[harmonic transition-state theory on rev-vdW-DF2] step from cyclo[CH(O)CHCHCH2CHCH]* and O* (initial state) to cyclo[CH(O)CHCHCHCHCH]* and OH* (final state) on the Rh(100) facet (remark: this method missed its lab check on barriers): log10 of the forward rate constant in s⁻¹ (200 °C, per site at unit coverages) = 3.3, log10 of the forward rate constant in s⁻¹ (300 °C, per site at unit coverages) = 5.0, log10 of the forward rate constant in s⁻¹ (400 °C, per site at unit coverages) = 6.1